First-principles data

With r2SCAN+rVV10 shifted to the HSE06 gap, we obtain for Ca4As3 in No. 55 a long-wavelength limit of the optical refractive index n∞ of 2.89, an electronic part of the relative permittivity (εel) of 8.36, an index of refraction at 589 nm of 3.43, an optical birefringence (λ → ∞) of 0.093, a 589 nm birefringence of 0.116 and a photon energy at which the direct absorption coefficient reaches 1 μm⁻¹ of 2.07 eV.
Calculations on LaBi2Cu2O4S2 in No. 139 with r2SCAN+rVV10 yield a ΔEf of -1.55 eV/atom.
With DFT-r2SCAN, we obtain for Ba2Ga5Ge in No. 63 an average QTAIM atomic volume of Ba of 26.9 Å³, an average QTAIM atomic volume of Ga of 23.2 Å³ and an average QTAIM atomic volume of Ge of 30.1 Å³.
Calculations on LiPd2AgH2 in No. 65 with DFT-r2SCAN yield a Pd-4d N(EF) per eV per Pd atom of 0.12, an Ag-4d N(EF) per eV per Ag atom of 0.035 and a H-1s N(EF) per eV per H atom of 0.057.
Calculations on Bi2NiPdO6 in No. 14 with r2SCAN+U yield a mean local plus induced spin moment per Ni atom of 2 Bohr magnetons.
Calculations on V9Mo2 in C2/m with DFT-r2SCAN yield a volume of 13.7 Å^3/atom.
Calculations on ZrCu6In6 in No. 71 with DFT-r2SCAN yield an indium 5p occupation number per atom of 2.4 and an In 5p-band center vs. EF (occupied states) of -3.68 eV.
Calculations on Hf3NiBe2Al3 in No. 189 with DFT-r2SCAN yield a ΔEf of -0.55 eV/atom.
With r2SCAN+rVV10, we obtain for ZrAs2Te in No. 6 an energy above the hull (EAH) of 100 meV atom⁻¹, a crystal binding energy relative to isolated atoms of 4.33 eV/atom, a mass density of 6.05 g/cm^3 and a ΔEf with SOC of -0.675 eV/atom.
With DFT-r2SCAN, we obtain for ScPt2Ga2 in No. 11 an average QTAIM atomic volume of Sc of 10.9 Å³, an average QTAIM atomic volume of Pt of 23.7 Å³ and an average QTAIM atomic volume of Ga of 14.3 Å³.
With DFT-r2SCAN, we obtain for Nb6Mo3Mn in No. 11 a Nb-4d N(EF) per eV per Nb atom of 0.66, a Mo-4d N(EF) per eV per Mo atom of 0.59 and a Mn-3d N(EF) per eV per Mn atom of 0.84.
Calculations on Gd5Sn4 in No. 62 with DFT-r2SCAN yield a μ_0M_s of 1.71 T and a spin polarisation at the Fermi level of 100 %.
With DFT-r2SCAN, we obtain for Mg3Ga3Al in No. 12 a real part of the dielectric function at 633 nm of 3.6 and an absorptive part ε2 of the complex permittivity for 633 nm light of 37.
With DFT-r2SCAN, we obtain for Ti2CrIr2CuAl2 in No. 115 a theoretical fundamental gap including spin–orbit effects of 0.00 eV.
With r2SCAN+rVV10, we obtain for Rb3PaU2S6 in No. 12 a ΔEf of -1.75 eV/atom.
With DFT-r2SCAN, we obtain for MnAu3Zn5 in No. 193 a density of electronic states at εF of 0.22 per eV per atom.
Calculations on VGa in P4/mmm with DFT-r2SCAN yield a ΔEf of -0.30 eV/atom.
Calculations on Ca2IrPt3Sn4 in P-4m2 with DFT-r2SCAN yield an interband part of Im ε(ω) at a photon energy of 0.5 eV of 48, an interband part of Im ε(ω) at a photon energy of 0.75 eV of 39, an interband part of Im ε(ω) at a photon energy of 1 eV of 37, an interband part of Im ε(ω) at a photon energy of 1.25 eV of 32, an interband part of Im ε(ω) at a photon energy of 1.5 eV of 25 and an interband part of Im ε(ω) at a photon energy of 2 eV of 16.
Calculations on BiCuF6 in C2/m with r2SCAN+U+rVV10 yield a Cu–F nearest-neighbor distance of 1.86 Å and a Bi–F nearest-neighbor distance of 2.24 Å.
Calculations on KTa5O13 in No. 57 with r2SCAN with spin–orbit coupling yield a valence-band spin-splitting energy of 0.00 meV, a valence-band spin-splitting coefficient α of 0.00 eV Å, a spin-splitting energy ΔE (CB) of 0.00 meV and a spin-splitting strength α in the conduction band of 0.00 eV Å.
Calculations on Y2AuZn in No. 123 with DFT-r2SCAN yield a Fermi-level density of states g(EF) in the presence of SOC of 0.50 per eV per atom.
Calculations on CsUZrTe5 in No. 51 with r2SCAN+rVV10 yield a stiffness coefficient c11 of 70.9 GPa, a stiffness coefficient c12 of 11.7 GPa, a stiffness coefficient c13 of 15.3 GPa, a stiffness coefficient c22 of 34.5 GPa, a stiffness coefficient c23 of 11.9 GPa and a stiffness coefficient c33 of 48.9 GPa.
With r2SCAN+rVV10, we obtain for C6H2N6O2 in P21/c a hole effective mass mh* at 24° to the [101] axis of 3.1 mₑ, an effective hole mass parallel to b of 17 mₑ and a hole effective mass mh* at 4° to the [10−1] axis of 28 mₑ.
Calculations on C12H26N2O10 in No. 2 with r2SCAN+rVV10 yield an electron effective mass along a of 2.6 mₑ and an electron effective mass along a direction 18° from [1−1−1] of 23 mₑ.